Computed values

Calculations on Ni3InSn (space group No. 62) with PBE yield a net magnetization of 0.00 Bohr magnetons per atom.
With r2SCAN, we obtain for KMgFeF6 (space group No. 74) a net magnetization of 0.00 Bohr magnetons per atom.
With PBEsol, we obtain for Mn2PF (space group No. 166) (remark: not the ground state) a net magnetization of 1.77 Bohr magnetons per atom.
With PBE+D3(BJ), we obtain for FeTaP2I2 (space group No. 187) a net magnetization of 0.24 Bohr magnetons per atom.
With PBEsol, we obtain for Fe3Co4PtPd4 (space group No. 25) (lattice parameters set to Fe3Co4PtNi4 values) a net magnetization of 1.37 Bohr magnetons per atom.
Calculations on Fe3Pd (space group No. 221) with PW91 (remark: not the ground state; doubtful: the cells may be in different spin or electronic states, so their differences needn't come from the stated change) yield a net magnetization of 2.12 Bohr magnetons per atom.
Calculations on Mn3Ni2AgP3 (space group No. 38) (+1.6% biaxial strain parallel to (001), zero out-of-plane strain) with PBEsol yield a net magnetization of 0.78 Bohr magnetons per atom.
Calculations on ScVTe4 (space group No. 187) with PBE+D3(BJ) yield a net magnetization of 0.16 Bohr magnetons per atom.